Calculated properties

hybrid DFT (HSE06) run on GeSb2Te4 (GST124), atomically thin sheet finished: CBM depth below vacuum = 4.0 eV